Calculated properties

BeAg2SnTe4 in I-42m, No. 121, Cu_Ag, 1 in 8
functional: DFT-PBEsol
remark: doubtful: the average over energy may be far from the value at the Fermi level itself, and can even change the other way
electronic density of states near the Fermi level (within about 0.4 eV): 0.265 states/eV per atom

Au
functional: DFT-r2SCAN
electronic density of states near the Fermi level (within about 0.2 eV): 0.270 states/eV per atom
avg. Fermi velocity vF: 14.26 10⁵ m/s

Ga2Al4AsSb5 in C2, No. 5, neutral V_Al (next to 4 Sb), 36-atom cell, from the pure elements
functional: DFT-HSE06
remark: doubtful: it includes the strain energy of another functional's geometry
defect formation energy: 3.3 eV

TaHf2S4Se2 in Cm
functional: r2SCAN+D3(BJ)
electronic density of states near the Fermi level (within about 0.4 eV): 0.440 states/eV per atom

MgCrFe2B4 in Pmmm, No. 47, C_B (3-fold site), 1 in 16
functional: MS1
electronic density of states near the Fermi level (within about 0.4 eV): 0.391 states/eV per atom
spin polarisation near the Fermi level: 6.58 %
total spin moment ms of the cell: 16.98 μ_B
largest local magnetic moment (spin contribution): 1.680 μ_B

Fe14CoPt in Pm-3m, No. 221, neutral V_Fe (site 1 of 3), 32-atom cell
functional: DFT-PBEsol
electronic density of states near the Fermi level (within about 0.4 eV): 0.902 states/eV per atom
spin polarisation near the Fermi level: 5.19 %
total spin moment ms of the cell: 70.46 μ_B
largest local magnetic moment (spin contribution): 2.635 μ_B

Ba2PI in R-3m, No. 166, neutral V_P, 28-atom cell, from the pure elements
functional: r2SCAN+D4
remark: doubtful
defect formation energy: 3.6 eV

V2O5 in P21/c
functional: HSE06+D3(BJ)
remark: doubtful
orientationally averaged effective hole mass (harmonic average): 2.197 m_0

Fe4CoSi, thin (101)-oriented layer, about 11 Å thick (on the ordered crystal's own axes), with Mn for the outermost Fe
functional: PBEsol+DMFT
calculated bandgap: 0.0 eV

LaPdAuSn2 in P2_1/m, No. 11
functional: DFT-PBEsol
E_form: -0.8 eV per atom

Ba2SrHf2O7 in I4/mmm, No. 139, neutral V_Hf, 24-atom cell
functional: DFT-r2SCAN
total spin moment ms of the cell: 4 μ_B
largest local magnetic moment (spin contribution): 0.880 μ_B

MgSeO4 in I-4, No. 82, (100) surface plane, 13.5 Å film
functional: vdW-DF3-opt1
remark: doubtful: it includes the strain energy of another functional's geometry
γ_surf: 0.4 J m⁻²

InGa3N2Sb2 in Cm, No. 8, (010) surface plane, 5.7 Å film
functional: rev-vdW-DF2
conduction band minimum below the vacuum level: 4.4 eV

Sr2CaGa2Ge2 in Immm, No. 71, (010) surface plane, 4.6 Å film
functional: DFT-r2SCAN
γ_surf: 0.8 J m⁻²

Zr4Ta2C5 in C2/m, No. 12, Ge_C (site 2 of 3), 1 in 15
functional: r2SCAN+SOC
remark: doubtful: it includes the strain energy of another functional's geometry
ΔE_sub: 3.1 eV

GaAlNAs in Pmn21, (100) surface, 6.9 Å film
functional: r2SCAN+D4
conduction band minimum below the vacuum level: 3.6 eV